Computed values

Formula & System & Theory & Remark & Initial-state Ga 1s binding-energy shift (relative to its element's mean in the defect-free film) [eV] & Initial-state Ga 1s binding-energy shift (relative to the same atom without the defect) [eV] \\
\hline
amorphous InGaZnO4 (cooled at 3 K/ps) & Ga atom (bonded to 4 O; 3.10 Å from the defect) at an O vacancy (charge 0; the missing O was bonded to 1 In, 1 Ga and 1 Zn; nearest metals In at 1.7 Å, Zn at 2.0 Å, Ga at 2.1 Å, Zn at 2.8 Å and Ga at 3.1 Å) & r2SCAN meta-GGA & not checked against measurements; a learned potential made the glass; it may ionize in a larger cell; with the core hole its sign may differ & 0.29 & 0.02 \\